First-principles data

Calculations on a two-atom system of uncharged N and Ne in free space (lowest potential curve found, separated-atom asymptote set to zero) with scalar-relativistic MP2 (remark: not checked against measurements) yield an interaction energy at a separation of 0.3 Å of 768.8 eV, an interaction energy at a separation of 0.35 Å of 539.5 eV, an interaction energy at a separation of 0.4 Å of 382.6 eV, an interaction energy at a separation of 0.45 Å of 274.5 eV, an interaction energy at a separation of 0.5 Å of 199.0 eV and an interaction energy at a separation of 0.6 Å of 108.0 eV.
Calculations on a two-atom system of uncharged Mg and Hg in free space (lowest potential curve found, separated-atom asymptote set to zero) with scalar-relativistic CCSD(T) (remark: not checked against measurements) yield an interaction energy at a separation of 0.6 Å of 803.7 eV, an interaction energy at a separation of 0.7 Å of 479.3 eV, an interaction energy at a separation of 0.8 Å of 301.4 eV, an interaction energy at a separation of 0.9 Å of 195.5 eV, an interaction energy at a separation of 1 Å of 127.4 eV and an interaction energy at a separation of 1.1 Å of 83.61 eV.
Calculations on a two-atom system of uncharged V and Ni in free space (lowest potential curve found, separated-atom asymptote set to zero) with scalar-relativistic LDA (remark: not checked against measurements) yield an interaction energy at a separation of 1.8 Å of -3.634 eV and an interaction energy at a separation of 2 Å of -3.889 eV.
Calculations on a two-atom system of uncharged N and Sn in free space (lowest potential curve found, separated-atom asymptote set to zero) with scalar-relativistic MP2 (remark: not checked against measurements) yield an interaction energy at a separation of 1.6 Å of -0.686 eV and an interaction energy at a separation of 1.8 Å of -1.872 eV.
Calculations on a two-atom system of uncharged F and Sb in free space (lowest potential curve found, separated-atom asymptote set to zero) with scalar-relativistic PBE0 (remark: not checked against measurements) yield an interaction energy at a separation of 1.8 Å of -3.929 eV.
Calculations on an isolated pair of neutral Sn and Pb atoms (lowest electronic state found, relative to the separate atoms) with scalar-relativistic LDA (remark: not checked against measurements; lacks spin-orbit coupling, which matters here) yield an interaction energy at a separation of 2 Å of 1.617 eV, an interaction energy at a separation of 2.2 Å of -1.114 eV and an interaction energy at a separation of 2.4 Å of -2.497 eV.
With scalar-relativistic r2SCAN, we obtain for an isolated pair of neutral P and Ni atoms (lowest electronic state found, relative to the separate atoms) (remark: not checked against measurements) an interaction energy at a separation of 1.8 Å of -2.190 eV.
Calculations on a two-atom system of uncharged Ni and Y in free space (lowest potential curve found, separated-atom asymptote set to zero) with scalar-relativistic LDA (remark: not checked against measurements) yield an interaction energy at a separation of 1.2 Å of 34.18 eV, an interaction energy at a separation of 1.3 Å of 18.69 eV, an interaction energy at a separation of 1.4 Å of 9.137 eV, an interaction energy at a separation of 1.5 Å of 3.251 eV, an interaction energy at a separation of 1.6 Å of -0.294 eV and an interaction energy at a separation of 1.8 Å of -3.628 eV.
Calculations on a two-atom system of uncharged Na and Xe in free space (lowest potential curve found, separated-atom asymptote set to zero) with scalar-relativistic LDA (remark: not checked against measurements) yield an interaction energy at a separation of 1.2 Å of 49.49 eV, an interaction energy at a separation of 1.3 Å of 35.53 eV, an interaction energy at a separation of 1.4 Å of 25.91 eV, an interaction energy at a separation of 1.5 Å of 18.96 eV, an interaction energy at a separation of 1.6 Å of 13.82 eV and an interaction energy at a separation of 1.8 Å of 7.187 eV.
With scalar-relativistic LDA, we obtain for a two-atom system of uncharged Hf and Ta in free space (lowest potential curve found, separated-atom asymptote set to zero) (remark: not checked against measurements; lacks spin-orbit coupling, which matters here) an interaction energy at a separation of 1.8 Å of -0.857 eV, an interaction energy at a separation of 2 Å of -3.745 eV and an interaction energy at a separation of 2.2 Å of -4.527 eV.
With scalar-relativistic LDA, we obtain for a two-atom system of uncharged Mg and Cr in free space (lowest potential curve found, separated-atom asymptote set to zero) (remark: not checked against measurements) an interaction energy at a separation of 1 Å of 62.06 eV, an interaction energy at a separation of 1.1 Å of 39.88 eV, an interaction energy at a separation of 1.2 Å of 25.96 eV, an interaction energy at a separation of 1.3 Å of 17.57 eV, an interaction energy at a separation of 1.4 Å of 12.20 eV and an interaction energy at a separation of 1.5 Å of 8.619 eV.
With scalar-relativistic CCSD(T), we obtain for an isolated pair of neutral P and I atoms (lowest electronic state found, relative to the separate atoms) (remark: not checked against measurements) an interaction energy at a separation of 0.45 Å of 1963.6 eV, an interaction energy at a separation of 0.5 Å of 1469.9 eV, an interaction energy at a separation of 0.6 Å of 880.2 eV, an interaction energy at a separation of 0.7 Å of 533.2 eV, an interaction energy at a separation of 0.8 Å of 331.0 eV and an interaction energy at a separation of 0.9 Å of 215.0 eV.
Calculations on an isolated pair of neutral H and Br atoms (lowest electronic state found, relative to the separate atoms) with scalar-relativistic PBE0 (remark: not checked against measurements) yield an interaction energy at a separation of 0.25 Å of 448.0 eV, an interaction energy at a separation of 0.3 Å of 295.5 eV, an interaction energy at a separation of 0.35 Å of 205.8 eV, an interaction energy at a separation of 0.4 Å of 149.3 eV, an interaction energy at a separation of 0.45 Å of 111.1 eV and an interaction energy at a separation of 0.5 Å of 83.82 eV.
With scalar-relativistic r2SCAN, we obtain for a two-atom system of uncharged Br and Sn in free space (lowest potential curve found, separated-atom asymptote set to zero) (remark: not checked against measurements) an interaction energy at a separation of 2.2 Å of -2.825 eV.
With scalar-relativistic ωB97M-V, we obtain for a two-atom system of uncharged Ag and Lu in free space (lowest potential curve found, separated-atom asymptote set to zero) (remark: not checked against measurements) an interaction energy at a separation of 0.4 Å of 7525.4 eV, an interaction energy at a separation of 0.45 Å of 5215.6 eV, an interaction energy at a separation of 0.5 Å of 3660.5 eV, an interaction energy at a separation of 0.6 Å of 1948.9 eV, an interaction energy at a separation of 0.7 Å of 1107.7 eV and an interaction energy at a separation of 0.8 Å of 644.2 eV.
Calculations on an isolated pair of neutral Sc and Nb atoms (lowest electronic state found, relative to the separate atoms) with scalar-relativistic PBE0 (remark: not checked against measurements) yield an interaction energy at a separation of 0.6 Å of 860.4 eV, an interaction energy at a separation of 0.7 Å of 516.8 eV, an interaction energy at a separation of 0.8 Å of 308.7 eV, an interaction energy at a separation of 0.9 Å of 186.3 eV, an interaction energy at a separation of 1 Å of 116.8 eV and an interaction energy at a separation of 1.1 Å of 73.31 eV.
Calculations on a two-atom system of uncharged Fe and Tc in free space (lowest potential curve found, separated-atom asymptote set to zero) with scalar-relativistic LDA (remark: not checked against measurements) yield an interaction energy at a separation of 0.6 Å of 980.1 eV, an interaction energy at a separation of 0.7 Å of 524.5 eV, an interaction energy at a separation of 0.8 Å of 289.3 eV, an interaction energy at a separation of 0.9 Å of 164.4 eV, an interaction energy at a separation of 1 Å of 94.35 eV and an interaction energy at a separation of 1.1 Å of 53.07 eV.
With scalar-relativistic Hartree-Fock, we obtain for a two-atom system of uncharged Cd and Os in free space (lowest potential curve found, separated-atom asymptote set to zero) (remark: not checked against measurements) an interaction energy at a separation of 0.9 Å of 442.9 eV and an interaction energy at a separation of 1 Å of 276.8 eV.
With scalar-relativistic MP2, we obtain for a two-atom system of uncharged Na and Hf in free space (lowest potential curve found, separated-atom asymptote set to zero) (remark: not checked against measurements) an interaction energy at a separation of 0.6 Å of 621.8 eV, an interaction energy at a separation of 0.7 Å of 354.6 eV and an interaction energy at a separation of 0.8 Å of 215.2 eV.
Calculations on a two-atom system of uncharged Na and Sc in free space (lowest potential curve found, separated-atom asymptote set to zero) with scalar-relativistic PBE0 (remark: not checked against measurements) yield an interaction energy at a separation of 0.125 Å of 11452.7 eV, an interaction energy at a separation of 0.15 Å of 8349.9 eV, an interaction energy at a separation of 0.2 Å of 4809.0 eV, an interaction energy at a separation of 0.25 Å of 3007.0 eV, an interaction energy at a separation of 0.3 Å of 2021.1 eV and an interaction energy at a separation of 0.35 Å of 1442.0 eV.
Calculations on an isolated pair of neutral Y and W atoms (lowest electronic state found, relative to the separate atoms) with scalar-relativistic r2SCAN (remark: not checked against measurements; lacks spin-orbit coupling, which matters here) yield an interaction energy at a separation of 1.8 Å of 2.210 eV, an interaction energy at a separation of 2 Å of -0.889 eV and an interaction energy at a separation of 2.2 Å of -1.859 eV.
With scalar-relativistic Hartree-Fock, we obtain for a two-atom system of uncharged Ag and Pt in free space (lowest potential curve found, separated-atom asymptote set to zero) (remark: not checked against measurements; lacks spin-orbit coupling, which matters here) an interaction energy at a separation of 1.8 Å of 9.160 eV, an interaction energy at a separation of 2 Å of 3.329 eV, an interaction energy at a separation of 2.2 Å of 0.680 eV and an interaction energy at a separation of 2.4 Å of -0.410 eV.
Calculations on a two-atom system of uncharged H and Cs in free space (lowest potential curve found, separated-atom asymptote set to zero) with scalar-relativistic CCSD(T) (remark: not checked against measurements; less sure, as one determinant describes the pair poorly) yield an interaction energy at a separation of 0.3 Å of 497.3 eV.
With scalar-relativistic PBE0, we obtain for a two-atom system of uncharged Sc and Kr in free space (lowest potential curve found, separated-atom asymptote set to zero) (remark: not checked against measurements) an interaction energy at a separation of 0.6 Å of 763.6 eV, an interaction energy at a separation of 0.7 Å of 476.8 eV, an interaction energy at a separation of 0.8 Å of 310.0 eV, an interaction energy at a separation of 0.9 Å of 203.4 eV, an interaction energy at a separation of 1 Å of 134.4 eV and an interaction energy at a separation of 1.1 Å of 91.65 eV.
With scalar-relativistic PBE0, we obtain for a two-atom system of uncharged Fe and W in free space (lowest potential curve found, separated-atom asymptote set to zero) (remark: not checked against measurements; lacks spin-orbit coupling, which matters here) an interaction energy at a separation of 1.6 Å of 2.962 eV, an interaction energy at a separation of 1.8 Å of 0.091 eV and an interaction energy at a separation of 2 Å of -0.934 eV.
Calculations on an isolated pair of neutral Al and Ti atoms (lowest electronic state found, relative to the separate atoms) with scalar-relativistic LDA (remark: not checked against measurements) yield an interaction energy at a separation of 0.15 Å of 10015.5 eV, an interaction energy at a separation of 0.2 Å of 5724.2 eV, an interaction energy at a separation of 0.25 Å of 3605.0 eV, an interaction energy at a separation of 0.3 Å of 2460.4 eV, an interaction energy at a separation of 0.35 Å of 1720.7 eV and an interaction energy at a separation of 0.4 Å of 1202.5 eV.
With scalar-relativistic PBE0, we obtain for a two-atom system of uncharged Ne and Xe in free space (lowest potential curve found, separated-atom asymptote set to zero) (remark: the same calculation in r2SCAN missed its lab check on noble gases' repulsion below 80 eV) an interaction energy at a separation of 1.8 Å of 6.286 eV, an interaction energy at a separation of 2 Å of 3.309 eV, an interaction energy at a separation of 2.2 Å of 1.693 eV, an interaction energy at a separation of 2.4 Å of 0.843 eV, an interaction energy at a separation of 2.6 Å of 0.408 eV and an interaction energy at a separation of 2.8 Å of 0.190 eV.
With scalar-relativistic Hartree-Fock, we obtain for an isolated pair of neutral As and Hf atoms (lowest electronic state found, relative to the separate atoms) (remark: not checked against measurements) an interaction energy at a separation of 0.8 Å of 481.1 eV and an interaction energy at a separation of 0.9 Å of 296.1 eV.
Calculations on a two-atom system of uncharged K and Hf in free space (lowest potential curve found, separated-atom asymptote set to zero) with scalar-relativistic LDA (remark: not checked against measurements) yield an interaction energy at a separation of 0.3 Å of 7879.0 eV, an interaction energy at a separation of 0.35 Å of 5249.8 eV, an interaction energy at a separation of 0.4 Å of 3614.0 eV, an interaction energy at a separation of 0.45 Å of 2527.9 eV, an interaction energy at a separation of 0.5 Å of 1803.5 eV and an interaction energy at a separation of 0.6 Å of 985.8 eV.
With scalar-relativistic Hartree-Fock, we obtain for a two-atom system of uncharged Co and Cs in free space (lowest potential curve found, separated-atom asymptote set to zero) (remark: not checked against measurements) an interaction energy at a separation of 2.2 Å of 4.232 eV and an interaction energy at a separation of 2.4 Å of 3.240 eV.
Calculations on an isolated pair of neutral Rh and Ba atoms (lowest electronic state found, relative to the separate atoms) with scalar-relativistic Hartree-Fock (remark: not checked against measurements) yield an interaction energy at a separation of 0.35 Å of 9208.0 eV, an interaction energy at a separation of 0.4 Å of 6388.4 eV, an interaction energy at a separation of 0.45 Å of 4622.4 eV, an interaction energy at a separation of 0.5 Å of 3426.7 eV, an interaction energy at a separation of 0.6 Å of 1937.6 eV and an interaction energy at a separation of 0.7 Å of 1124.9 eV.
Calculations on a two-atom system of uncharged Co and Mo in free space (lowest potential curve found, separated-atom asymptote set to zero) with scalar-relativistic LDA (remark: not checked against measurements) yield an interaction energy at a separation of 1.2 Å of 30.63 eV, an interaction energy at a separation of 1.3 Å of 15.61 eV, an interaction energy at a separation of 1.4 Å of 6.750 eV, an interaction energy at a separation of 1.5 Å of 1.670 eV, an interaction energy at a separation of 1.6 Å of -1.162 eV and an interaction energy at a separation of 1.8 Å of -3.361 eV.